First-principles data

Compound, Space group, System, experiment, Theory, Result
orthorhombic Cu₃MnO₄, #65, -, -, r²SCAN, energy of formation -0.96 eV per atom
Cd4STe3, P-43m, on the lattice of Hg4STe3, -, r²SCAN, mean electron mass 0.09 electron masses
Au8AgSn2, C2/m, -0.5% uniaxial strain along [100], -, vdW-DF-cx, density of states within about 0.4 eV of the Fermi level 0.291 states/eV per atom
bcc Ar, Im-3m, -, "Ar (fcc, Fm-3m): exciton binding energy = 2.36 eV (Wannier series Rydberg, fitted for n >= 2); Ar (solid, Fm-3m): refractive index = 1.29 (20 K)", HSE06+BSE, binding energy of the lowest direct exciton 2.535 eV; energy of the lowest bright exciton 7.631 eV; refractive index at 589 nm with excitons 1.388